Computed values

Task: estimate the rev-vdW-DF2 result for Ti3TaN (space group Pm-3m).
Answer: N(E) within ~0.2 eV of E_F 0.581 states/eV per atom

Task: estimate the GFN1-xTB (tight binding) result for InAl2P3 (space group I-4m2) (remark: without LO-TO splitting).
Answer: maximum zone-center phonon frequency (no LO-TO splitting) 377 cm⁻¹

Q: What does r2SCAN+SOC give for Cu2InBSe4 (space group I-4)?
A: The volume is 20.6 Å³ per atom.

Q: What does LDA give for ZrPtS₃Te (space group P3m1) ((0001) plane strained biaxially by +1%)?
A: The theoretical bandgap is 0.00 eV.

Task: estimate the PET-OMAD-S (machine-learned potential) result for scandium indium aluminum nitride (Sc₂InAlN₄) (space group P3m1) (under 8 GPa).
Answer: isotropic average of the lattice thermal conductivity tensor at 300 K 23.82 W/m-K, basal-plane (⊥ c) lattice thermal conductivity at T = 300 K 20.85 W/m-K, c-axis κ_lat at 300 K 29.76 W/m-K and κ_l,avg (300 K, no isotope scattering) 23.85 W/m-K

Q: What does GGA-PBEsol give for Rb (space group I4/mmm)?
A: The B_0 is 3 GPa.
In experiments on Rb (phase not stated), the bulk modulus is 2.6 GPa (single crystal, 80 K, derived from single-crystal elastic constants).

Q: What does r2SCAN+rVV10 give for PtNi₅ intermetallic (space group P2/m)?
A: The volume is 11.3 Å³ per atom.

Q: What does rVV10 give for SO3 (space group P21/c) (+3% biaxial strain in the (010) plane)?
A: The theoretical E_g^dir is 4.849 eV.

Task: estimate the LDA result for Ta₃CrMo₂Co₃Pt₃ (space group P1̄) (remark: doubtful: it includes the strain energy of another functional's geometry).
Answer: formation energy from the elements -0.31 eV/atom

Q: What does HSE give for manganese cobalt boride (MnCo₃B₂) (space group Fmm2)?
A: The theoretical bandgap is 0.00 eV.

Task: estimate the r²SCAN result for wurtzite-kesterite Cu₂ZnSiS₄ (+1% [100] uniaxial strain).
Answer: strain energy per atom 0.838 meV per atom and longitudinal stress in uniaxial tension (+) or compression (−) 1.496 GPa

Task: estimate the SOGGA result for magnesium gallium telluride (MgGa₂Te₄) (space group I4̄) (remark: doubtful: it includes the strain energy of another functional's geometry).
Answer: formation energy from the elements -0.38 eV/atom